First-principles data

We ran r2SCAN+rVV10 on a Si DB backed by three C atoms near the interface of SiO2 with the polar faces of 4H-SiC, interface model 2 (0.7 Å into the 4H-SiC from interface 1, the Si face, (0001), of 4H-SiC against SiO2, total charge 0, reaction: Si• + H2 → Si-H + H) (remark: one path at one site in one model; the same calculation in HSE06 missed its lab check) and found that its energy of the initial state relative to the neutral dangling bond alone and H2 in the gas is 0.38 eV, its energy of the transition state relative to the neutral dangling bond alone and H2 in the gas is 0.95 eV and its reaction energy from separated reactants to separated products is 0.86 eV.